First-principles data

Compound  Case  Method  Remark  Result
H/Co(0001) (θ = 1 ML, fcc hollows)  reaction Ru(EtCp)2 → Ru(EtCp)* + EtCp* (Ru(EtCp)2 = bis(ethylcyclopentadienyl)ruthenium), 0.84 nm² cell, gas at 10 Pa  transition-state theory on r2SCAN+rVV10  this method missed its lab check on sticking probabilities; a higher saddle may lie on the way; an unconfirmed saddle; another reaction may be faster; crowded by its periodic images; the product can fall back, so it assumes a further step that takes 1 s; with estimated vibrations  log10 of the net turnover frequency in s⁻¹ at 150 °C, neglecting competing reactions -18.3; log10 of the net turnover frequency in s⁻¹ at 250 °C, neglecting competing reactions -17.5; log10 of the net turnover frequency in s⁻¹ at 350 °C, neglecting competing reactions -16.9; log10 of the net turnover frequency in s⁻¹ at 450 °C, neglecting competing reactions -16.4
TiN(100) (clean surface)  reaction [C2H5O]* + Ru(chd)(CO)3 → [C2H5O]Ru(chd)(CO)2* + CO (Ru(chd)(CO)3 = tricarbonyl(1,3-cyclohexadiene)ruthenium) at a full inhibitor layer of ethanol (bound by EtOH → C2H5O* + ½ H2; 6.7 per nm²), 1.78 nm² cell, gas at 10 Pa  transition-state theory on r2SCAN+rVV10  not checked against measurements; from a constrained structure, not a true saddle; its electronic state is in doubt; the final products' energy is unknown; with estimated vibrations  log10 of the net turnover frequency in s⁻¹ at 150 °C, neglecting competing reactions -62.6; log10 of the net turnover frequency in s⁻¹ at 250 °C, neglecting competing reactions -51.0; log10 of the net turnover frequency in s⁻¹ at 350 °C, neglecting competing reactions -43.1
bare Mo(110)  reaction ZnEt2 → ZnEt* + Et* (ZnEt2 = diethylzinc) at a full inhibitor layer of butanethiol (bound by BuSH → C4H9S* + ½ H2; 5.9 per nm²), less one molecule per cell,, 1.54 nm² cell, gas at 10 Pa  transition-state theory on optB88-vdW//r2SCAN+rVV10  not checked against measurements; from a constrained structure, not a true saddle; the product can fall back, so it assumes a further step that takes 1 s; the top may be a constrained point on the way into the layer; with estimated vibrations  log10 of the net turnover frequency in s⁻¹ at 150 °C, neglecting competing reactions -0.8; log10 of the net turnover frequency in s⁻¹ at 250 °C, neglecting competing reactions -2.3; log10 of the net turnover frequency in s⁻¹ at 350 °C, neglecting competing reactions -4.1
bare cubic TaN(100), distorted  reaction EtOH → OEt* + H* (by O-H scission, on the surface's metal atoms; EtOH = ethanol), 1.54 nm² cell, gas at 10 Pa  transition-state theory on optB88-vdW//r2SCAN+rVV10  r2SCAN+rVV10 missed its lab check on sticking probabilities; a structure isn't fully relaxed; its electronic state is in doubt; the ideal slab's distortion is peculiar to this cell  log10 of the net turnover frequency in s⁻¹ at 150 °C, neglecting competing reactions 4.6; log10 of the net turnover frequency in s⁻¹ at 250 °C, neglecting competing reactions 4.5; log10 of the net turnover frequency in s⁻¹ at 350 °C, neglecting competing reactions 4.3; log10 of the net turnover frequency in s⁻¹ at 450 °C, neglecting competing reactions 4.0
SiOCH model surface of methylated a-SiO2 (2.8 Si-CH3/nm², 1.4 OH/nm²)  reaction O-H* + CoCp(CO)2 → O-Co(CO)2* + CpH (CoCp(CO)2 = dicarbonyl(cyclopentadienyl)cobalt) at a full inhibitor layer of acetic acid (bound by AcOH + OH* → C2H3O2* + H2O; 0.7 per nm²), 1.45 nm² cell, gas at 10 Pa  transition-state theory on optB88-vdW//r2SCAN+rVV10  not checked against measurements; one patch of a glass that a learned potential made; the slab may have a lower form; with estimated vibrations  log10 of the net turnover frequency in s⁻¹ at 150 °C, neglecting competing reactions -19.1; log10 of the net turnover frequency in s⁻¹ at 250 °C, neglecting competing reactions -15.6; log10 of the net turnover frequency in s⁻¹ at 350 °C, neglecting competing reactions -13.3
bare Cu(111)  reaction AlH3(NMe3) → AlH3* + NMe3* (AlH3(NMe3) = trihydrido(trimethylamine)aluminium) at a full inhibitor layer of butanethiol (bound by BuSH → C4H9S* + ½ H2; 6.1 per nm²), less one molecule per cell,, 1.48 nm² cell, gas at 10 Pa  transition-state theory on r2SCAN+rVV10  not checked against measurements; a by-product's leaving isn't counted; a higher saddle may lie on the way; from a constrained structure, not a true saddle; other bonds change too; the product can fall back, so it assumes a further step that takes 1 s; the top may be a constrained point on the way into the layer; with estimated vibrations  log10 of the net turnover frequency in s⁻¹ at 150 °C, neglecting competing reactions -3.0; log10 of the net turnover frequency in s⁻¹ at 250 °C, neglecting competing reactions -4.9; log10 of the net turnover frequency in s⁻¹ at 350 °C, neglecting competing reactions -6.2
NiSi(010) (bare, space group Pnma, shortest axis b)  reaction Hf(NMe2)4 → Hf(NMe2)3* + NMe2* (Hf(NMe2)4 = tetrakis(dimethylamido)hafnium) at a full inhibitor layer of butanethiol (bound by BuSH → C4H9S* + H*; 4.4 per nm²), 1.13 nm² cell, gas at 10 Pa  transition-state theory on optB88-vdW//r2SCAN+rVV10  not checked against measurements; crowded by its periodic images; from a constrained structure, not a true saddle; the final products' energy is unknown; the slab has a lower form; with estimated vibrations  log10 of the net turnover frequency in s⁻¹ at 150 °C, neglecting competing reactions -50.0; log10 of the net turnover frequency in s⁻¹ at 250 °C, neglecting competing reactions -41.8; log10 of the net turnover frequency in s⁻¹ at 350 °C, neglecting competing reactions -36.2
bare Ru(0001)  reaction Ta(NtBu)(NMe2)3 → C10H26N4Ta* + H* (by C-H scission; Ta(NtBu)(NMe2)3 = (tert-butylimido)tris(dimethylamido)tantalum) at a full inhibitor layer of butanethiol (bound by BuSH → C4H9S* + ½ H2; 5.7 per nm²), less one molecule per cell,, 1.57 nm² cell, gas at 10 Pa  transition-state theory on r2SCAN+rVV10  not checked against measurements; an unconfirmed saddle; assumes that the H is carried off; with estimated vibrations  log10 of the net turnover frequency in s⁻¹ at 150 °C, neglecting competing reactions -22.9; log10 of the net turnover frequency in s⁻¹ at 250 °C, neglecting competing reactions -19.9; log10 of the net turnover frequency in s⁻¹ at 350 °C, neglecting competing reactions -17.8
amorphous HfO2 with no terminating surface groups  reaction Ru(PhEt)(Et-chd) → Ru(PhEt)* + Et-chd (Ru(PhEt)(Et-chd) = (1-ethyl-1,4-cyclohexadiene)(ethylbenzene)ruthenium), 1.19 nm² cell, gas at 10 Pa  transition-state theory on r2SCAN+rVV10  this method missed its lab check on sticking probabilities; a lower path may exist; crowded by its periodic images; one patch of a glass that a learned potential made  log10 of the net turnover frequency in s⁻¹ at 150 °C, neglecting competing reactions -3.6; log10 of the net turnover frequency in s⁻¹ at 250 °C, neglecting competing reactions -0.1; log10 of the net turnover frequency in s⁻¹ at 350 °C, neglecting competing reactions 1.1; log10 of the net turnover frequency in s⁻¹ at 450 °C, neglecting competing reactions 1.1
clean W(110) surface  reaction [C4H9S]* + Mo(PhEt)2 → [C4H9S]Mo(PhEt)* + PhEt (Mo(PhEt)2 = bis(ethylbenzene)molybdenum) at a full inhibitor layer of butanethiol (bound by BuSH → C4H9S* + ½ H2; 6.1 per nm²), less one molecule per cell,, 1.48 nm² cell, gas at 10 Pa  transition-state theory on r2SCAN+rVV10  not checked against measurements; a structure isn't fully relaxed; from a constrained structure, not a true saddle; the final products' energy is unknown; the reference layer relaxed to a lower form; with estimated vibrations  log10 of the net turnover frequency in s⁻¹ at 150 °C, neglecting competing reactions -57.7; log10 of the net turnover frequency in s⁻¹ at 250 °C, neglecting competing reactions -47.2; log10 of the net turnover frequency in s⁻¹ at 350 °C, neglecting competing reactions -40.1
wurtzite CoO(0001) with 5.7 bridging OH per nm² (a model of cobalt's native oxide)  reaction [C2H5O]* + Hf(NMe2)4 → NMe2* + [C2H5O]Hf(NMe2)3 (Hf(NMe2)4 = tetrakis(dimethylamido)hafnium) at a full inhibitor layer of ethanol (bound by EtOH + OH* → C2H5O* + H2O; 5.7 per nm²), 1.40 nm² cell, gas at 10 Pa  transition-state theory on r2SCAN+rVV10  not checked against measurements; an unconfirmed saddle; other bonds change too; with estimated vibrations  log10 of the net turnover frequency in s⁻¹ at 150 °C, neglecting competing reactions -22.7; log10 of the net turnover frequency in s⁻¹ at 250 °C, neglecting competing reactions -19.4; log10 of the net turnover frequency in s⁻¹ at 350 °C, neglecting competing reactions -17.1
β-Si3N4(0001) with 6.0 OH and 6.0 NH per nm², carrying the product of O-H* + Ru(dmpd)2 → O-Ru(dmpd)* + Hdmpd  reaction Ru(dmpd)* + H2 → RuH(dmpd)* + H* (with that H on an atom that held the fragment), 1.50 nm² cell, gas at 10 Pa  transition-state theory on r2SCAN+rVV10  not checked against measurements; the precursor's own reaction is doubtful; the product can fall back, so it assumes a further step that takes 1 s; the slab has a lower form  log10 of the net turnover frequency in s⁻¹ at 150 °C, neglecting competing reactions -12.6; log10 of the net turnover frequency in s⁻¹ at 250 °C, neglecting competing reactions -12.3; log10 of the net turnover frequency in s⁻¹ at 350 °C, neglecting competing reactions -12.1; log10 of the net turnover frequency in s⁻¹ at 450 °C, neglecting competing reactions -11.9
H-covered Si0.5Ge0.5(100)-(2×1) in which both atoms of every dimer carry one H each  reaction MoCl5 → MoCl4* + Cl* (opening one of the surface's Si-Ge bonds), 1.22 nm² cell, gas at 10 Pa  transition-state theory on optB88-vdW//r2SCAN+rVV10  r2SCAN+rVV10 missed its lab check on sticking probabilities; a higher saddle may lie on the way; its electronic state is in doubt; one random arrangement of the alloy; other bonds change too; the product can fall back, so it assumes a further step that takes 1 s; with estimated vibrations  log10 of the net turnover frequency in s⁻¹ at 150 °C, neglecting competing reactions -1.1; log10 of the net turnover frequency in s⁻¹ at 250 °C, neglecting competing reactions -1.9; log10 of the net turnover frequency in s⁻¹ at 350 °C, neglecting competing reactions -3.7; log10 of the net turnover frequency in s⁻¹ at 450 °C, neglecting competing reactions -5.0
hydroxylated hexagonal La2O3(0001), with 10.0 OH per nm²  reaction MoO2Cl2 → MoO2Cl* + Cl* at a full inhibitor layer of aniline (bound by aniline + OH* → C6H6N* + H2O; 3.3 per nm²), less one molecule per cell,, 1.20 nm² cell, gas at 10 Pa  transition-state theory on rev-vdW-DF2//r2SCAN+rVV10  not checked against measurements; from a constrained structure, not a true saddle; the product can fall back, so it assumes a further step that takes 1 s; the slab has a lower form; the surface has many forms, and lower ones may exist; with estimated vibrations  log10 of the net turnover frequency in s⁻¹ at 250 °C, neglecting competing reactions -2.7; log10 of the net turnover frequency in s⁻¹ at 400 °C, neglecting competing reactions -5.3; log10 of the net turnover frequency in s⁻¹ at 550 °C, neglecting competing reactions -7.0
amorphous Al2O3 surface with an OH density of 7.2 nm⁻²  reaction [C6H5N]H* + MoO2(acac)2 → [C6H5N]MoO2(acac)* + Hacac (MoO2(acac)2 = bis(acetylacetonato)dioxomolybdenum) at a full inhibitor layer of aniline (bound by aniline + OH* → C6H6N* + H2O; 4.5 per nm²), 1.11 nm² cell, gas at 10 Pa  transition-state theory on rev-vdW-DF2//r2SCAN+rVV10  not checked against measurements; crowded by its periodic images; from a constrained structure, not a true saddle; one patch of a glass that a learned potential made; the final products' energy is unknown; the slab has a lower form; with estimated vibrations  log10 of the net turnover frequency in s⁻¹ at 150 °C, neglecting competing reactions -53.6; log10 of the net turnover frequency in s⁻¹ at 250 °C, neglecting competing reactions -44.2; log10 of the net turnover frequency in s⁻¹ at 350 °C, neglecting competing reactions -37.9
wurtzite ZnO(0001) surface hydroxylated with 5.6 OH/nm² at bridging sites  reaction O-H* + Hf(NEtMe)4 → O-Hf(NEtMe)3* + HNEtMe (Hf(NEtMe)4 = tetrakis(ethylmethylamido)hafnium), 1.08 nm² cell, gas at 10 Pa  transition-state theory on HSE06-D3(BJ)//r2SCAN+rVV10  r2SCAN+rVV10 missed its lab check on sticking probabilities; crowded by its periodic images; includes a rearrangement of the surface; other bonds change too; the polar slab has an unscreened field; with estimated vibrations  log10 of the net turnover frequency in s⁻¹ at 150 °C, neglecting competing reactions 4.1; log10 of the net turnover frequency in s⁻¹ at 250 °C, neglecting competing reactions 4.1; log10 of the net turnover frequency in s⁻¹ at 350 °C, neglecting competing reactions 4.0; log10 of the net turnover frequency in s⁻¹ at 450 °C, neglecting competing reactions 4.0
bare C54 TiSi2(001) surface  reaction Hf(NMe2)4 → C8H23HfN4* + H* (by C-H scission; Hf(NMe2)4 = tetrakis(dimethylamido)hafnium) at a full inhibitor layer of pyridine (bound by pyridine → C5H4N* + H*; 3.8 per nm²), 1.57 nm² cell, gas at 10 Pa  transition-state theory on rev-vdW-DF2//r2SCAN+rVV10  not checked against measurements; assumes that the H is carried off; the slab has a lower form; with estimated vibrations  log10 of the net turnover frequency in s⁻¹ at 150 °C, neglecting competing reactions -27.2; log10 of the net turnover frequency in s⁻¹ at 250 °C, neglecting competing reactions -23.4; log10 of the net turnover frequency in s⁻¹ at 350 °C, neglecting competing reactions -20.8
Ge(100)-(2×1), with one H on each dimer atom  reaction AsH3 → AsH2* + H*, 1.28 nm² cell, gas at 10 Pa  transition-state theory on ωB97M-V//r2SCAN+rVV10  r2SCAN+rVV10 missed its lab check on sticking probabilities; the product can fall back, so it assumes a further step that takes 1 s; with estimated vibrations  log10 of the net turnover frequency in s⁻¹ at 150 °C, neglecting competing reactions -24.0; log10 of the net turnover frequency in s⁻¹ at 250 °C, neglecting competing reactions -19.1; log10 of the net turnover frequency in s⁻¹ at 350 °C, neglecting competing reactions -15.8; log10 of the net turnover frequency in s⁻¹ at 450 °C, neglecting competing reactions -14.6
amorphous Ta2O5 with 4.7 OH per nm², carrying the product of O-H* + Ru(acac)3 → O-Ru(acac)2* + Hacac  reaction Ru(acac)2* + H2 → RuH(acac)* + Hacac, 1.27 nm² cell, gas at 10 Pa  transition-state theory on rev-vdW-DF2//r2SCAN+rVV10  not checked against measurements; a higher saddle may lie on the way; a structure isn't fully relaxed; an unconfirmed saddle; from a constrained structure, not a true saddle; one patch of a glass that a learned potential made; the slab has a lower form  log10 of the net turnover frequency in s⁻¹ at 150 °C, neglecting competing reactions -7.7; log10 of the net turnover frequency in s⁻¹ at 250 °C, neglecting competing reactions -5.6; log10 of the net turnover frequency in s⁻¹ at 350 °C, neglecting competing reactions -4.2; log10 of the net turnover frequency in s⁻¹ at 450 °C, neglecting competing reactions -3.2
W-terminated WC(0001), bare  reaction MoO2Cl2 → MoOCl* + O* + Cl* (in which further bonds part too), 0.88 nm² cell, gas at 10 Pa  transition-state theory on rev-vdW-DF2//r2SCAN+rVV10  this method missed its lab check on sticking probabilities; a bond of the adsorbed molecule is much longer than in the gas; a lower path may exist; a lower, reacted state exists; a structure isn't fully relaxed; other bonds change too; with estimated vibrations  log10 of the net turnover frequency in s⁻¹ at 150 °C, neglecting competing reactions 0.4; log10 of the net turnover frequency in s⁻¹ at 250 °C, neglecting competing reactions 2.7; log10 of the net turnover frequency in s⁻¹ at 350 °C, neglecting competing reactions 3.9; log10 of the net turnover frequency in s⁻¹ at 450 °C, neglecting competing reactions 4.1
hydroxylated monoclinic ZrO2(-111), with 4.5 bridging OH per nm²  reaction Zr(NMe2)4 → Zr(NMe2)4* (between the inhibitors; Zr(NMe2)4 = tetrakis(dimethylamido)zirconium) at a full inhibitor layer of butanethiol (bound by BuSH + OH* → C4H9S* + H2O; 3.0 per nm²), less one molecule per cell,, 1.33 nm² cell, gas at 10 Pa  transition-state theory on optB88-vdW//r2SCAN+rVV10  not checked against measurements; a lower path may exist; from a constrained structure, not a true saddle; the product can fall back, so it assumes a further step that takes 1 s; the top may be a constrained point on the way into the layer; with estimated vibrations  log10 of the net turnover frequency in s⁻¹ at 150 °C, neglecting competing reactions 0.5; log10 of the net turnover frequency in s⁻¹ at 250 °C, neglecting competing reactions -3.6; log10 of the net turnover frequency in s⁻¹ at 350 °C, neglecting competing reactions -6.5